Simulation summary

Zr2Co3Zn in R-3m by r²SCAN => DOS(E_F) 1.00 per eV per atom